Computed values

Task: estimate the rev-vdW-DF2 result for WCl adsorbed on Si-terminated tetragonal WSi2(112).
Answer: shortest W–Si bond length between adsorbate and surface 2.49 Å, shortest adsorbate-surface W-W bond length 3.23 Å and length of the W–Cl bond in the adsorbed state 2.27 Å